DFT results

Formula	Case	Theory	Remark	Hydrogen binding energy at ε_F = ε_VBM(Si), taking interstitial H at a depth of 7.1 Å in Si as the reference (positive when binding is favourable) [eV]	Energy gained on trapping H from an interstitial site 7.1 Å deep in the Si with E_F at Si midgap [eV]
regular Si-Si bond with added H near the interface of SiO2 on Si(001)	0.2 Å into the amorphous SiO2 from interface 2	DFT (r2SCAN)	one site in one model; the passivant doesn't stay bonded at the defect; the defect moves or rebonds away from this site; not checked against measurements	0.53	0.53